Within HSE06+D3(BJ), an O vacancy with 2 N in place of 2 O beside it near the interface of amorphous HfO2 on monolayer WS2 (at a depth of 1.1 Å in amorphous HfO2 from interface 1) (remark: one site in one model; a metastable level; involves a charge at which two N have bonded as N2 or its anion; includes a wider rearrangement of the stack; this method missed its lab check) is found to have a transition level above valence band of monolayer WS2 (+2/+1) of 1.58 eV.